Calculated properties

atomic I adsorbed on Ru/Si-terminated CsCl-type RuSi(110) precovered with 5.1 I per nm², slab area 0.97 × 10⁻¹⁴ cm² per cell by rev-vdW-DF2 -> shortest bond from adsorbate I to surface Ru 2.68 Å